Relaxed structures from a DFT study of W substituting for Ir at the coincidence interface of IrAl(110) with O-terminated α-quartz SiO2(0001)

They can include metastable forms and reference structures, such as a clean host or a free molecule. Learned potentials proposed many of the starting structures, and made any amorphous part.

A slab (Al63Ir62O72Si30W), relaxed in r2SCAN with the first 38 atoms held:
228
Lattice="0 8.4671 0 -14.9678 0 0 0 0 37.18" pbc="T T F"
Si -12.215 1.579 15.008
Si -9.733 5.807 15.061
Si -14.733 5.739 15.227
Si -7.29 1.727 15.259
Si -2.18 1.705 15.303
Si -4.706 5.992 15.285
O -13.592 0.952 15.493
O -0.994 4.904 15.822
O -10.976 5.304 15.922
O -5.91 1.82 16.134
O -8.476 5.984 16.102
O -3.346 6.146 16.165
O -8.473 1.477 16.342
O -11.264 1.665 16.34
O -3.3 1.253 16.43
O -0.937 1.65 16.403
O -5.817 5.534 16.43
O -13.713 5.913 16.502
Al -14.182 0.908 17.114
Al -2.096 5.154 17.146
Al -4.886 0.878 17.309
Al -7.585 5.045 17.321
Al -10.785 0.637 17.728
Al -10.874 5.057 17.655
Al -1.925 0.715 17.847
Al -7.863 0.76 17.882
Al -13.788 4.834 17.921
Ir -12.205 2.905 18.034
Al -4.857 4.988 17.969
Ir -9.213 7.127 18.039
Ir -6.293 2.949 18.109
Ir -0.476 2.998 18.096
Ir -9.199 3.079 18.081
Ir -3.297 3.081 18.127
Ir -3.395 7.19 18.108
Ir -12.468 7.272 18.088
Ir -6.241 7.305 18.103
Ir -0.278 7.27 18.103
O -8.781 2.972 6.512
O -11.349 7.25 6.54
O -6.065 7.251 6.508
O -13.933 2.915 6.644
O -3.553 3.071 6.629
O -1.342 7.323 6.619
O -4.598 2.249 7.548
O -7.072 6.504 7.527
O -12.172 6.41 7.648
O -2.259 6.454 7.623
O -9.659 2.239 7.652
O -14.806 2.134 7.753
Si -8.687 3.485 8.043
Si -11.264 7.684 8.096
Si -6.126 7.718 8.053
Si -13.857 3.383 8.19
Si -3.709 3.449 8.193
Si -1.346 7.672 8.198
O -6.765 0.637 8.502
O -9.305 4.871 8.515
O -11.973 0.528 8.653
O -14.518 4.741 8.695
O -4.415 4.789 8.686
O -2.048 0.51 8.781
O -7.416 3.151 8.98
O -9.953 7.381 8.992
O -12.582 3.054 9.119
O -4.959 7.348 9.105
O -0.11 7.289 9.159
O -2.58 3.053 9.276
Si -6.921 1.76 9.642
Si -9.426 6.001 9.656
Si -12.031 1.679 9.777
Si -14.523 5.912 9.803
Si -4.468 5.964 9.783
Si -2.072 1.653 9.912
O -10.563 1.951 10.393
O -5.516 2.029 10.405
O -13.038 6.185 10.369
O -3.012 6.206 10.443
O -7.994 6.26 10.368
O -0.61 1.883 10.551
O -8.012 1.248 10.714
O -10.499 5.494 10.754
O -13.053 1.205 10.944
O -0.547 5.466 11.013
O -5.509 5.553 10.953
O -3.107 1.201 11.081
Si -9.444 1.413 11.431
Si -11.936 5.699 11.453
Si -7.003 5.727 11.533
Si -4.59 1.52 11.632
Si -2.014 5.739 11.629
Si -14.475 1.466 11.662
O -9.861 8.438 12.018
O -12.393 4.292 12.089
O -7.499 4.297 12.091
O -5.235 0.207 12.309
O -2.58 4.404 12.343
O -14.942 0.129 12.436
O -9.311 2.476 12.638
O -11.837 6.822 12.607
O -14.355 2.673 12.727
O -1.956 6.904 12.742
O -4.505 2.665 12.772
O -6.984 6.782 12.765
Si -10.816 7.914 13.216
Si -8.434 3.672 13.255
Si -13.299 3.753 13.312
Si -6.14 7.971 13.446
Si -3.546 3.759 13.459
Si -0.986 7.942 13.507
O -11.605 0.705 13.804
O -9.402 4.803 13.839
O -14.095 4.983 13.963
O -7.146 0.54 14.161
O -1.943 0.604 14.17
O -4.499 4.859 14.161
O -12.37 3.077 14.43
O -9.95 7.266 14.4
O -7.509 3.116 14.464
O -2.625 3.065 14.601
O -5.147 7.372 14.589
O -0.202 7.199 14.694
Al -13.788 2.792 19.973
Al -10.785 2.82 20.021
Ir -12.308 4.931 20.049
Al -10.814 7.044 19.961
Al -1.823 7.045 20.031
Ir -12.287 0.7 20.076
Ir -9.325 0.692 20.052
Ir -6.334 0.715 20.112
Ir -3.338 0.707 20.084
Ir -0.35 0.74 20.09
Al -7.813 2.831 20.062
Al -4.823 2.806 20.081
Al -1.85 2.841 20.111
Ir -9.326 4.947 20.083
Ir -6.335 4.944 20.097
Ir -0.328 4.938 20.076
Ir -3.325 4.964 20.135
Al -7.811 7.037 20.061
Al -13.823 7.068 20.1
Al -4.83 7.069 20.113
Al -13.793 0.715 22.129
Al -10.827 0.705 22.132
Al -7.829 0.702 22.146
Al -1.84 0.708 22.134
Al -13.816 4.939 22.119
Al -10.8 4.943 22.128
Al -4.828 0.704 22.162
Ir -12.306 2.829 22.162
Ir -9.317 2.806 22.185
Ir -6.336 2.822 22.204
Ir -3.339 2.825 22.202
Ir -0.327 2.818 22.187
Al -7.834 4.946 22.16
Al -4.837 4.945 22.16
Al -1.823 4.947 22.166
Ir -12.301 7.041 22.174
Ir -6.331 7.049 22.212
Ir -3.325 7.048 22.218
Ir -9.33 7.062 22.188
Ir -0.344 7.066 22.19
Ir -12.306 0.703 24.267
Ir -9.326 0.703 24.289
Ir -6.335 0.684 24.28
Ir -3.328 0.69 24.267
Ir -0.328 0.708 24.264
Al -13.793 2.819 24.271
Al -10.82 2.818 24.28
Al -7.814 2.823 24.307
Al -4.849 2.816 24.273
Al -1.832 2.811 24.278
Ir -12.307 4.932 24.253
Ir -9.319 4.931 24.285
Ir -6.323 4.942 24.307
Ir -3.335 4.915 24.303
Ir -0.334 4.927 24.27
Al -7.837 7.049 24.301
Al -4.814 7.041 24.32
Al -13.807 7.057 24.269
Al -10.827 7.059 24.305
Al -1.824 7.05 24.324
Al -13.823 0.72 26.411
Al -10.828 0.703 26.444
Al -7.819 0.71 26.413
Al -4.855 0.674 26.393
Al -1.782 0.662 26.401
Ir -3.346 2.729 26.364
Ir -12.304 2.81 26.359
Ir -9.32 2.824 26.382
Ir -6.308 2.82 26.37
Ir -0.359 2.829 26.353
Al -13.787 4.934 26.367
Al -10.828 4.951 26.382
Al -1.873 4.972 26.42
Ir -6.341 7.041 26.394
Ir -12.34 7.076 26.372
Ir -9.328 7.06 26.393
Ir -3.326 7.053 26.391
Ir -0.287 7.058 26.378
Al -7.815 4.931 26.451
Al -4.766 4.921 26.499
Ir -3.318 0.579 28.437
Ir -12.337 4.898 28.405
Ir -0.297 4.902 28.387
Ir -9.333 0.721 28.503
Ir -6.27 0.741 28.472
Ir -12.329 0.812 28.503
Ir -0.372 0.859 28.524
Al -7.783 2.781 28.548
Ir -9.331 4.974 28.489
Ir -6.324 4.973 28.525
Al -13.818 2.844 28.636
Al -10.813 2.91 28.571
W -1.957 2.984 28.555
Ir -3.264 5.24 28.645
Al -10.95 7.015 28.564
Al -7.82 7.156 28.578
Al -4.958 7.09 28.656
Al -1.546 7.105 28.711
Ir -4.652 2.934 28.752
Ir -13.835 7.162 28.888
Al -10.833 0.732 30.379
Al -4.778 1.161 30.43
Al -7.867 4.957 30.377
Al -13.776 5.345 30.368
Al -1.938 1.212 30.485
Al -3.364 3.523 30.71

A slab (Al63Ir62O72Si30W), relaxed in r2SCAN with the first 38 atoms held:
228
Lattice="0 8.4671 0 -14.9678 0 0 0 0 37.18" pbc="T T F"
Si -12.215 1.579 15.008
Si -9.733 5.807 15.061
Si -14.733 5.739 15.227
Si -7.29 1.727 15.259
Si -2.18 1.705 15.303
Si -4.706 5.992 15.285
O -13.592 0.952 15.493
O -0.994 4.904 15.822
O -10.976 5.304 15.922
O -5.91 1.82 16.134
O -8.476 5.984 16.102
O -3.346 6.146 16.165
O -8.473 1.477 16.342
O -11.264 1.665 16.34
O -3.3 1.253 16.43
O -0.937 1.65 16.403
O -5.817 5.534 16.43
O -13.713 5.913 16.502
Al -14.182 0.908 17.114
Al -2.096 5.154 17.146
Al -4.886 0.878 17.309
Al -7.585 5.045 17.321
Al -10.785 0.637 17.728
Al -10.874 5.057 17.655
Al -1.925 0.715 17.847
Al -7.863 0.76 17.882
Al -13.788 4.834 17.921
Ir -12.205 2.905 18.034
Al -4.857 4.988 17.969
Ir -9.213 7.127 18.039
Ir -6.293 2.949 18.109
Ir -0.476 2.998 18.096
Ir -9.199 3.079 18.081
Ir -3.297 3.081 18.127
Ir -3.395 7.19 18.108
Ir -12.468 7.272 18.088
Ir -6.241 7.305 18.103
Ir -0.278 7.27 18.103
O -8.783 2.974 6.512
O -11.353 7.251 6.54
O -6.068 7.252 6.507
O -13.938 2.917 6.643
O -3.56 3.073 6.628
O -1.343 7.323 6.619
O -4.602 2.25 7.548
O -7.073 6.504 7.527
O -12.174 6.41 7.648
O -2.259 6.453 7.623
O -9.661 2.239 7.651
O -14.808 2.134 7.754
Si -8.688 3.485 8.043
Si -11.265 7.683 8.096
Si -6.127 7.718 8.053
Si -13.859 3.382 8.19
Si -3.712 3.448 8.193
Si -1.347 7.671 8.198
O -6.767 0.636 8.503
O -9.306 4.87 8.516
O -11.974 0.527 8.654
O -14.519 4.741 8.697
O -4.416 4.789 8.687
O -2.049 0.509 8.782
O -7.417 3.15 8.979
O -9.954 7.381 8.991
O -12.582 3.054 9.118
O -4.96 7.347 9.105
O -0.11 7.289 9.159
O -2.581 3.052 9.274
Si -6.922 1.76 9.643
Si -9.427 6.001 9.656
Si -12.031 1.68 9.777
Si -14.523 5.913 9.803
Si -4.469 5.964 9.783
Si -2.073 1.652 9.912
O -10.563 1.951 10.393
O -5.517 2.029 10.405
O -13.038 6.185 10.37
O -3.013 6.207 10.443
O -7.995 6.26 10.368
O -0.611 1.883 10.552
O -8.013 1.249 10.715
O -10.499 5.494 10.755
O -13.054 1.206 10.944
O -0.547 5.467 11.014
O -5.509 5.553 10.954
O -3.107 1.201 11.081
Si -9.445 1.413 11.432
Si -11.937 5.699 11.454
Si -7.004 5.727 11.534
Si -4.591 1.52 11.633
Si -2.015 5.739 11.629
Si -14.476 1.467 11.662
O -9.862 8.438 12.018
O -12.393 4.292 12.089
O -7.5 4.296 12.091
O -5.235 0.206 12.309
O -2.58 4.404 12.343
O -14.942 0.129 12.436
O -9.312 2.476 12.639
O -11.837 6.822 12.607
O -14.357 2.674 12.728
O -1.957 6.905 12.743
O -4.505 2.665 12.773
O -6.985 6.781 12.765
Si -10.816 7.913 13.217
Si -8.435 3.672 13.255
Si -13.299 3.752 13.312
Si -6.14 7.971 13.446
Si -3.546 3.759 13.459
Si -0.986 7.942 13.508
O -11.605 0.705 13.804
O -9.402 4.803 13.839
O -14.095 4.983 13.963
O -7.147 0.54 14.162
O -1.943 0.604 14.17
O -4.499 4.859 14.162
O -12.371 3.077 14.43
O -9.95 7.266 14.4
O -7.509 3.116 14.463
O -2.625 3.065 14.601
O -5.147 7.372 14.59
O -0.203 7.199 14.694
Al -13.786 2.791 19.971
Al -10.787 2.819 20.022
Al -10.814 7.043 19.961
Al -1.824 7.044 20.029
Ir -12.287 0.7 20.075
Ir -9.325 0.693 20.052
Ir -6.334 0.715 20.114
Ir -3.34 0.706 20.083
Ir -0.35 0.74 20.087
Al -7.812 2.832 20.063
Al -4.824 2.807 20.08
Al -1.851 2.84 20.11
Ir -12.31 4.93 20.05
Ir -9.328 4.947 20.083
Ir -6.334 4.945 20.098
Ir -0.328 4.935 20.076
Ir -3.326 4.963 20.135
Al -7.813 7.037 20.06
Al -13.823 7.067 20.099
Al -4.831 7.069 20.114
Al -13.792 0.713 22.127
Al -10.828 0.705 22.131
Al -7.829 0.703 22.148
Al -1.842 0.707 22.131
Al -13.818 4.938 22.124
Al -10.805 4.943 22.129
Al -4.83 0.705 22.164
Ir -12.309 2.828 22.166
Ir -9.32 2.806 22.184
Ir -6.332 2.824 22.208
Ir -3.339 2.824 22.201
Ir -0.322 2.815 22.183
Al -7.837 4.947 22.155
Al -4.835 4.945 22.163
Al -1.821 4.945 22.163
Ir -12.302 7.04 22.172
Ir -6.334 7.049 22.216
Ir -3.325 7.048 22.218
Ir -9.33 7.063 22.19
Ir -0.347 7.065 22.185
Ir -12.307 0.701 24.264
Ir -9.327 0.702 24.294
Ir -6.335 0.702 24.289
Ir -3.331 0.688 24.267
Ir -0.329 0.69 24.256
Al -13.808 2.82 24.289
Al -10.823 2.818 24.28
Al -7.829 2.821 24.291
Al -4.825 2.814 24.293
Al -1.808 2.81 24.257
Ir -12.312 4.931 24.259
Ir -9.322 4.934 24.283
Ir -6.329 4.933 24.308
Ir -3.324 4.912 24.303
Ir -0.34 4.935 24.272
Al -13.805 7.049 24.264
Al -4.82 7.044 24.315
Al -1.832 7.044 24.327
Al -10.831 7.057 24.302
Al -7.836 7.056 24.305
Ir -0.356 2.812 26.344
Al -13.817 0.716 26.392
Al -10.827 0.705 26.442
Al -7.813 0.716 26.427
Al -4.854 0.67 26.401
Al -1.782 0.664 26.389
Ir -3.309 2.728 26.365
Ir -12.295 2.809 26.358
Ir -9.308 2.828 26.383
Ir -6.299 2.836 26.384
Al -13.812 4.918 26.388
Al -10.833 4.95 26.384
Al -7.834 4.947 26.439
Al -4.78 4.958 26.439
Ir -0.294 7.04 26.37
Ir -12.346 7.069 26.371
Ir -9.337 7.064 26.396
Ir -6.349 7.058 26.402
Ir -3.332 7.05 26.391
Al -1.887 4.932 26.473
Ir -3.308 0.571 28.433
Ir -12.339 4.879 28.409
Ir -0.319 4.893 28.417
Ir -9.33 0.729 28.509
Ir -12.326 0.804 28.492
Ir -6.254 0.778 28.52
Ir -0.351 0.805 28.468
Ir -9.332 4.976 28.494
Ir -6.337 4.976 28.505
Al -13.839 2.825 28.611
Al -7.799 2.789 28.567
Al -10.817 2.903 28.569
W -4.678 2.973 28.584
Ir -3.392 5.225 28.637
Al -10.969 7.009 28.57
Al -7.845 7.169 28.577
Ir -1.992 2.924 28.732
Al -4.966 7.113 28.69
Al -1.561 7.073 28.668
Ir -13.818 7.135 28.843
Al -10.843 0.728 30.378
Al -1.851 1.167 30.431
Al -7.863 4.973 30.379
Al -13.784 5.342 30.367
Al -4.685 1.174 30.482
Al -3.245 3.518 30.712

A slab (Al63Ir62O72Si30W), relaxed in r2SCAN with the first 38 atoms held:
228
Lattice="0 8.4671 0 -14.9678 0 0 0 0 37.18" pbc="T T F"
Si -12.215 1.579 15.008
Si -9.733 5.807 15.061
Si -14.733 5.739 15.227
Si -7.29 1.727 15.259
Si -2.18 1.705 15.303
Si -4.706 5.992 15.285
O -13.592 0.952 15.493
O -0.994 4.904 15.822
O -10.976 5.304 15.922
O -5.91 1.82 16.134
O -8.476 5.984 16.102
O -3.346 6.146 16.165
O -8.473 1.477 16.342
O -11.264 1.665 16.34
O -3.3 1.253 16.43
O -0.937 1.65 16.403
O -5.817 5.534 16.43
O -13.713 5.913 16.502
Al -14.182 0.908 17.114
Al -2.096 5.154 17.146
Al -4.886 0.878 17.309
Al -7.585 5.045 17.321
Al -10.785 0.637 17.728
Al -10.874 5.057 17.655
Al -1.925 0.715 17.847
Al -7.863 0.76 17.882
Al -13.788 4.834 17.921
Ir -12.205 2.905 18.034
Al -4.857 4.988 17.969
Ir -9.213 7.127 18.039
Ir -6.293 2.949 18.109
Ir -0.476 2.998 18.096
Ir -9.199 3.079 18.081
Ir -3.297 3.081 18.127
Ir -3.395 7.19 18.108
Ir -12.468 7.272 18.088
Ir -6.241 7.305 18.103
Ir -0.278 7.27 18.103
O -8.791 2.969 6.512
O -11.355 7.251 6.539
O -6.069 7.251 6.507
O -13.941 2.917 6.643
O -3.561 3.074 6.627
O -1.341 7.324 6.619
O -4.602 2.251 7.547
O -7.074 6.503 7.527
O -12.175 6.41 7.647
O -2.258 6.453 7.622
O -9.663 2.236 7.654
O -14.811 2.134 7.753
Si -8.691 3.484 8.042
Si -11.266 7.683 8.095
Si -6.128 7.717 8.053
Si -13.861 3.382 8.191
Si -3.712 3.449 8.191
Si -1.346 7.671 8.198
O -6.767 0.636 8.502
O -9.308 4.87 8.515
O -11.975 0.527 8.652
O -14.521 4.741 8.697
O -4.415 4.79 8.686
O -2.05 0.508 8.783
O -7.417 3.15 8.977
O -9.955 7.38 8.99
O -12.585 3.053 9.118
O -4.961 7.348 9.105
O -0.109 7.289 9.159
O -2.58 3.052 9.273
Si -6.922 1.76 9.641
Si -9.427 6 9.655
Si -12.033 1.679 9.777
Si -14.523 5.913 9.803
Si -4.469 5.965 9.783
Si -2.073 1.653 9.912
O -10.565 1.951 10.393
O -5.518 2.028 10.405
O -13.038 6.184 10.368
O -3.012 6.207 10.443
O -7.995 6.259 10.367
O -0.611 1.884 10.55
O -8.014 1.25 10.713
O -10.499 5.493 10.755
O -13.054 1.203 10.944
O -0.547 5.468 11.015
O -5.509 5.553 10.953
O -3.107 1.202 11.081
Si -9.445 1.414 11.431
Si -11.937 5.698 11.453
Si -7.004 5.727 11.533
Si -4.591 1.521 11.632
Si -2.015 5.739 11.629
Si -14.476 1.466 11.662
O -9.861 8.438 12.018
O -12.393 4.292 12.09
O -7.499 4.296 12.091
O -5.234 0.206 12.309
O -2.58 4.404 12.342
O -14.944 0.129 12.436
O -9.313 2.476 12.638
O -11.837 6.822 12.606
O -14.356 2.673 12.727
O -1.959 6.904 12.744
O -4.506 2.665 12.773
O -6.985 6.782 12.764
Si -10.816 7.914 13.216
Si -8.435 3.672 13.255
Si -13.299 3.752 13.312
Si -6.14 7.971 13.446
Si -3.546 3.759 13.459
Si -0.987 7.942 13.508
O -11.605 0.705 13.804
O -9.402 4.804 13.839
O -14.095 4.983 13.963
O -7.147 0.54 14.161
O -1.944 0.604 14.171
O -4.498 4.86 14.161
O -12.371 3.077 14.431
O -9.95 7.266 14.4
O -7.51 3.116 14.464
O -2.626 3.065 14.601
O -5.148 7.372 14.59
O -0.203 7.2 14.694
Al -13.788 2.791 19.977
Al -10.788 2.818 20.025
Al -10.816 7.042 19.959
Al -1.822 7.044 20.029
Ir -12.289 0.7 20.079
Ir -9.327 0.692 20.051
Ir -6.335 0.715 20.111
Ir -3.338 0.706 20.081
Ir -0.349 0.741 20.093
Al -7.814 2.83 20.064
Al -4.823 2.806 20.081
Al -1.849 2.84 20.113
Ir -12.311 4.928 20.055
Ir -9.33 4.945 20.084
Ir -6.336 4.942 20.096
Ir -0.326 4.934 20.081
Ir -3.323 4.963 20.134
Al -7.813 7.035 20.056
Al -13.823 7.067 20.099
Al -4.831 7.067 20.109
Al -13.792 0.716 22.131
Al -10.83 0.705 22.131
Al -7.831 0.703 22.141
Al -1.841 0.71 22.131
Al -13.817 4.934 22.129
Al -10.805 4.938 22.134
Al -4.83 0.707 22.156
Ir -12.311 2.827 22.178
Ir -9.321 2.804 22.189
Ir -6.333 2.821 22.209
Ir -3.338 2.824 22.205
Ir -0.328 2.817 22.203
Al -7.838 4.941 22.154
Al -4.836 4.942 22.156
Al -1.821 4.944 22.166
Ir -12.304 7.037 22.175
Ir -6.335 7.047 22.204
Ir -9.331 7.059 22.183
Ir -3.327 7.051 22.207
Ir -0.342 7.063 22.187
Ir -12.306 0.694 24.275
Ir -9.325 0.699 24.287
Ir -6.338 0.687 24.274
Ir -3.333 0.686 24.258
Ir -0.329 0.689 24.265
Al -13.808 2.822 24.302
Al -10.827 2.817 24.288
Al -7.816 2.819 24.306
Al -4.826 2.815 24.303
Al -1.832 2.813 24.295
Ir -12.313 4.936 24.275
Ir -9.32 4.924 24.286
Ir -6.327 4.937 24.298
Ir -3.331 4.923 24.288
Ir -0.338 4.944 24.288
Al -7.835 7.047 24.291
Al -4.822 7.041 24.303
Al -1.844 7.047 24.301
Al -13.804 7.051 24.272
Al -10.813 7.051 24.283
Al -13.817 0.73 26.4
Al -10.814 0.704 26.433
Al -7.819 0.702 26.412
Al -4.861 0.684 26.367
Al -1.795 0.687 26.364
Ir -3.328 2.744 26.364
Ir -12.299 2.81 26.395
Ir -9.32 2.814 26.387
Ir -6.326 2.814 26.375
Ir -0.34 2.813 26.38
Al -13.809 4.915 26.414
Al -10.829 4.941 26.39
Al -7.819 4.928 26.442
Al -4.791 4.913 26.433
Al -1.873 4.92 26.434
Ir -6.342 7.041 26.383
Ir -12.335 7.072 26.384
Ir -9.331 7.052 26.384
Ir -3.327 7.056 26.37
Ir -0.3 7.056 26.382
Ir -3.321 0.635 28.369
Ir -12.317 0.747 28.517
Ir -9.334 0.714 28.512
Ir -6.264 0.715 28.469
Ir -0.379 0.71 28.509
Ir -12.33 4.931 28.473
Ir -9.322 4.943 28.492
Ir -6.324 4.969 28.501
Ir -0.336 4.971 28.472
Ir -3.348 5.165 28.522
Al -13.867 2.815 28.617
Al -7.764 2.767 28.556
Al -10.796 2.89 28.58
Al -10.825 6.999 28.557
Al -7.8 7.142 28.567
Al -4.899 7.086 28.636
Al -1.777 7.075 28.631
W -13.803 7.129 28.697
Ir -4.674 2.914 28.787
Ir -1.991 2.924 28.767
Al -10.814 0.701 30.405
Al -4.752 1.133 30.431
Al -1.922 1.174 30.449
Al -7.845 4.963 30.382
Al -13.798 5.193 30.448
Al -3.327 3.604 30.694
